DFT results

A K_Ba center in BaBiSbO6 (space group P-31c, no. 163) was studied in r2SCAN with HSE06 band edges, where its zero-phonon line (ZPL) for electron capture at q = 0 equals 2.29 eV, its lattice relaxation energy for electron capture by the 0 charge state equals 1.05 eV, its avg. phonon energy (e⁻ capture at q = 0) equals 49 meV, its HR factor S, lower limit (e⁻ capture, charge state 0) equals 21.5, its classical barrier for electron capture by multiphonon emission at a center of charge 0 equals 0.36 eV and its photoluminescence peak energy for radiative recombination of a conduction-band electron with the defect in charge state 0 equals 1.23 eV.

Within DD-RSH-CAM, a Mg_Y center in YInO3 (yttrium indium oxide) (space group P6_3cm, no. 185) (site 2a at 0 0 0) (remark: further charges may be stable) is found to have a zero-phonon line (ZPL) for electron capture at q = 0 of 2.76 eV, a lattice relaxation energy for electron capture by the 0 charge state of 1.39 eV, an avg. phonon energy (e⁻ capture at q = 0) of 46 meV, a HR factor S, lower limit (e⁻ capture, charge state 0) of 30.2, a classical barrier for electron capture by multiphonon emission at a center of charge 0 of 0.34 eV and a photoluminescence peak energy for radiative recombination of a conduction-band electron with the defect in charge state 0 of 1.37 eV.